| compound | space group | theory | result |
|---|---|---|---|
| Bi1 In1 Mg2 | P21/m | r2SCAN+rVV10 | n(In 5s) per atom summed over filled states 1.5; occupied In 5s band centre relative to E_F -5.31 eV; n(In 5p) per atom summed over filled states 2.6; occupied In 5p band centre relative to E_F -3.11 eV; n(Bi 6s) per atom summed over filled states 1.9; occupied Bi 6s band centre relative to E_F -11.19 eV |
| Cu4 Ge1 P3 Sr2 | P-4m2 | r²SCAN | n(P 3p) per atom summed over filled states 4.3; occupied P 3p band centre relative to E_F -3.43 eV |
| In2 Ir1 Sn1 | Cmcm | r²SCAN | n(Sn 5s) per atom summed over filled states 1.5; occupied Sn 5s band centre relative to E_F -7.17 eV; n(Sn 5p) per atom summed over filled states 2.2; occupied Sn 5p band centre relative to E_F -3.84 eV |
| Co1 Pt2 Rb2 S4 | C2/m | r2SCAN+rVV10 | n(Rb 4p) per atom summed over filled states 6.0; occupied Rb 4p band centre relative to the VBM -11.78 eV; n(Co 3d) per atom summed over filled states 7.7; occupied Co 3d band centre relative to the VBM -1.83 eV; n(Pt 5d) per atom summed over filled states 8.7; occupied Pt 5d band centre relative to the VBM -3.39 eV |
| Hf1 Sb2 Sn4 Zr2 | C2 | r²SCAN | n(Sn 5p) per atom summed over filled states 2.6; occupied Sn 5p band centre relative to E_F -3.47 eV; n(Sb 5s) per atom summed over filled states 1.6; occupied Sb 5s band centre relative to E_F -9.82 eV; n(Sb 5p) per atom summed over filled states 3.3; occupied Sb 5p band centre relative to E_F -3.74 eV |
| H4 Se1 Y2 | R-3m | r²SCAN | n(Y 4d) per atom summed over filled states 1.9; occupied Y 4d band centre relative to the VBM -3.71 eV; n(H 1s) per atom summed over filled states 1.2; occupied H 1s band centre relative to the VBM -4.04 eV; n(Se 4p) per atom summed over filled states 4.6; occupied Se 4p band centre relative to the VBM -3.11 eV |
| chlorosodalite (Na4Al3Si3O12Cl) | - | r²SCAN | n(Cl 3p) per atom summed over filled states 5.8; occupied Cl 3p band centre relative to the VBM -0.48 eV |
| Am2 O16 Zr7 | R-3 | r²SCAN | n(Am 6d) per atom summed over filled states 0.9; occupied Am 6d band centre relative to the VBM -6.21 eV; n(Am 5f) per atom summed over filled states 6.8; occupied Am 5f band centre relative to the VBM -0.42 eV; n(Zr 4d) per atom summed over filled states 1.7; occupied Zr 4d band centre relative to the VBM -7.08 eV |
| MgTi2(PO4)3 | R-3c | r2SCAN+U | n(Ti 3d) per atom summed over filled states 2.0; occupied Ti 3d band centre relative to the VBM -5.22 eV; n(P 3p) per atom summed over filled states 1.0; occupied P 3p band centre relative to the VBM -7.99 eV; n(O 2p) per atom summed over filled states 5.1; occupied O 2p band centre relative to the VBM -5.70 eV |
| CaAgBiSe3 | P21/m | r2SCAN+rVV10 | n(Ag 4d) per atom summed over filled states 9.8; occupied Ag 4d band centre relative to the VBM -3.90 eV; n(Bi 6s) per atom summed over filled states 2.0; occupied Bi 6s band centre relative to the VBM -10.48 eV; n(Bi 6p) per atom summed over filled states 2.3; n(Se 4p) per atom summed over filled states 4.9 |
| Cl6 In1 Rh1 | C2 | r2SCAN+rVV10 | n(In 5s) per atom summed over filled states 0.9; occupied In 5s band centre relative to the VBM -6.69 eV; n(In 5p) per atom summed over filled states 1.4; n(Rh 4d) per atom summed over filled states 7.6; occupied Rh 4d band centre relative to the VBM -2.09 eV; n(Cl 3p) per atom summed over filled states 5.3 |
| Ba2 Pd6 Sb1 Si1 | R-3m | r²SCAN | n(Sb 5s) per atom summed over filled states 1.5; occupied Sb 5s band centre relative to E_F -10.49 eV; n(Sb 5p) per atom summed over filled states 3.8; occupied Sb 5p band centre relative to E_F -3.52 eV |